First-principles data

hexagonal CeNiAs (space group P63/mmc, #194), neutral missing Ce atom, 24-atom supercell, referenced to the pure elements / DFT (PBE) (remark: doubtful: it includes the strain energy of another functional's geometry) / formation energy 3.23 eV
rhombohedral BTO, In dopant on a Ti site, 25% In doping / hybrid DFT (HSE06) (remark: doubtful) / net spin magnetic moment per cell 0.498 μB / largest local magnetic moment (spin contribution) 0.054 μB
tetragonal LiGe (space group I41/a, #88), (110) slab, slab thickness = 10.5 Å / DFT (PBEsol) (remark: doubtful: it includes the strain energy of another functional's geometry) / surface energy 0.64 J/m^2
WSTe (space group P63mc), sheet, 1 layer / optB88-vdW (remark: doubtful) / ionization potential 4.45 eV
cubic Mg3ZnTe4 (space group P-43m, #215) / DFT (PBE) / mean atomic volume 33.2 Å³ per atom
1T-iridium ditelluride, Nb dopant on an Ir site, 11.1% Nb doping / PBE+D3(BJ) / average DOS within approximately ±0.4 eV of the Fermi level 0.460 states/eV per atom
wurtzite aluminum arsenide, neutral As self-interstitial, 36-atom host supercell, Al-rich regime / DFT (PBEsol) / formation energy 3.55 eV
Ni2Cu3 (space group C2/m), (001) surface, 10.6 Å film / DFT (PBEsol) / vacuum work function 4.82 eV
Ge2SbGaTe5 (space group P3m1), neutral Te vacancy (next to 3 Ga), 36-atom cell / rev-vdW-DF2 / average DOS within approximately ±0.4 eV of the Fermi level 0.320 states/eV per atom
tetragonal LaSbTe (space group P4/nmm, #129), (100) slab, slab thickness = 10.9 Å / DFT (PBEsol) / surface energy 0.92 J/m^2
tetragonal Co2Sb (space group P4/nmm, #129) / PET-OMat-S (machine-learned potential) / Voigt–Reuss–Hill shear modulus 38.08 GPa / Young's modulus (Voigt–Reuss–Hill average) 101.2 GPa / elastic stiffness coefficient c11 130.0 GPa / elastic stiffness coefficient c12 73.21 GPa / elastic stiffness coefficient c13 77.47 GPa / elastic stiffness coefficient c33 179.3 GPa
triclinic Cd8Zn4SeS7Te4 (space group P1, #1) / DFT (PBEsol) / mh* (harmonic average over directions) 0.265 mₑ / energy of mixing ΔE_mix (reference states: Cd2ZnSe2Te and Cd2ZnS2Te, both in space group Cm) -3.133 meV per atom
W2S3Se (space group Cm), sheet, 1 layer / optB88-vdW / cleavage energy 0.46 J/m^2
hexagonal boron arsenide (BAs) (space group P63/mmc, #194), nanosheet, 3L / rVV10 / ionization potential 5.04 eV
AlIn2GaAs4 (space group P-42m) / DFT (PBEsol) / computed largest spacing between adjacent energy levels near the Fermi level 0.235 eV / computed gap between the highest occupied and lowest unoccupied levels 0.235 eV
tetragonal CuAl (space group P4/mmm, #123), (110) slab, slab thickness = 10.3 Å / revPBE (remark: doubtful: it includes the strain energy of another functional's geometry) / surface energy 1.02 J/m^2
Ga3Sb2P (space group Imm2), (010) surface, 12.5 Å film / DFT (r2SCAN) / surface energy 0.56 J/m^2
Mg3CdO4 (space group Pm-3m) / DFT (LDA) / computed band-gap energy 1.08 eV
rhombohedral MgCdS2 (space group R-3m, #166), (11-20) slab, slab thickness = 7.6 Å / DFT (r2SCAN) / ionization potential 5.42 eV
Sn3PbO4, nanosheet / DFT (PBEsol) (remark: doubtful) / electron affinity χ 2.72 eV
monoclinic Hf3ZrSe8 (space group P2/m, #10) / r²SCAN+rVV10 (remark: doubtful: it includes the strain energy of another functional's geometry) / E_form -1.55 eV/atom
monoclinic Ta2VC3 (space group C2/m, #12), Mo dopant on a Ta site, sublattice concentration 1/10 / DFT (LDA) / average DOS within approximately ±0.4 eV of the Fermi level 0.432 states/eV per atom
rhombohedral LiBiPb2O6 (space group R3, #146), Ta dopant on a Pb site (site 2 of 2), sublattice concentration 1/6 / rSCAN (remark: doubtful: it includes the strain energy of another functional's geometry) / energy of substitution -6.91 eV
orthorhombic TiNbO4 (space group Cmmm, #65) / DFT (PBE) (remark: doubtful: it includes the strain energy of another functional's geometry) / E_form -2.75 eV/atom